We ran r2SCAN on SrLaH5 [P4/mmm] and found that its mass density is 4.10 g/cm^3, its decomposition energy (negative if stable) is 57 meV/atom, its cohesive energy per atom is 3.11 eV atom⁻¹ and its N(EF) is 0.02 per eV per atom.
We ran r²SCAN+rVV10 on CsCuZrBr6 [P1] and found that its mass density is 4.49 g/cm^3, its decomposition energy (negative if stable) is 17 meV/atom and its cohesive energy per atom is 3.66 eV atom⁻¹.
We ran r2SCAN on AlB4O6N [P63mc] and found that its mass density is 3.31 g/cm^3, its decomposition energy (negative if stable) is -48 meV/atom and its cohesive energy per atom is 6.76 eV atom⁻¹.
When Pb2SnO6 [P-31m] is calculated with r²SCAN+rVV10, the mass density is 8.31 g/cm^3, the decomposition energy (negative if stable) is 195 meV/atom and the cohesive energy per atom is 4.12 eV atom⁻¹.
When WS3 [P21/m] is calculated with r²SCAN+rVV10, the mass density is 5.91 g/cm^3, the decomposition energy (negative if stable) is 277 meV/atom, the cohesive energy per atom is 4.82 eV atom⁻¹ and the N(EF) is 0.15 per eV per atom.
We ran r2SCAN on Y2NiIn [Amm2] and found that its mass density is 6.07 g/cm^3, its decomposition energy (negative if stable) is 161 meV/atom, its cohesive energy per atom is 4.19 eV atom⁻¹ and its N(EF) is 0.81 per eV per atom.
We ran r2SCAN on GaOCl [Pca21] and found that its mass density is 3.27 g/cm^3, its decomposition energy (negative if stable) is -14 meV/atom and its cohesive energy per atom is 4.08 eV atom⁻¹.
We ran r2SCAN on EuCuSF [P4/nmm] and found that its mass density is 6.78 g/cm^3, its decomposition energy (negative if stable) is 56 meV/atom and its cohesive energy per atom is 4.73 eV atom⁻¹.
We ran r²SCAN+rVV10 on Ba3TiTe5 [Imm2] and found that its mass density is 6.09 g/cm^3, its decomposition energy (negative if stable) is 42 meV/atom, its cohesive energy per atom is 4.32 eV atom⁻¹ and its N(EF) is 0.16 per eV per atom.
When FeGe2 [I4/mcm] is calculated with PBE, the mass density is 7.72 g/cm^3, the decomposition energy (negative if stable) is 28 meV/atom, the cohesive energy per atom is 4.19 eV atom⁻¹ and the N(EF) is 0.30 per eV per atom. As measured, it has a density of 7.7 g/cm³ (tetragonal).
When NdRh4Ga4 [P4/nmm] is calculated with r2SCAN, the mass density is 9.53 g/cm^3, the decomposition energy (negative if stable) is -19 meV/atom and the N(EF) is 0.31 per eV per atom.
When ThPt3Hg [I4/mmm] (non-spin-polarized) is calculated with r²SCAN+rVV10, the mass density is 17.34 g/cm^3, the cohesive energy per atom is 5.91 eV atom⁻¹ and the N(EF) is 0.27 per eV per atom.
We ran r2SCAN on GdRuP [P4/nmm] and found that its mass density is 8.66 g/cm^3, its decomposition energy (negative if stable) is 104 meV/atom, its cohesive energy per atom is 5.66 eV atom⁻¹ and its N(EF) is 0.39 per eV per atom.
When rock-salt ZrN [Fm-3m] is calculated with PBE, the mass density is 7.21 g/cm^3, the decomposition energy (negative if stable) is -243 meV/atom, the cohesive energy per atom is 7.47 eV atom⁻¹ and the N(EF) is 0.34 per eV per atom. In the lab, ZrN (Fm-3m) shows a density of 7.09 g/cm³ (cubic, 298 K) and a cohesive energy of 7.48 eV per atom (NaCl type).
We ran r2SCAN on Y2BrF5 [P21/c] and found that its mass density is 4.82 g/cm^3.
We ran r²SCAN+rVV10 on ThOI2 [P63/mmc] and found that its mass density is 7.23 g/cm^3, its decomposition energy (negative if stable) is -34 meV/atom and its cohesive energy per atom is 5.53 eV atom⁻¹.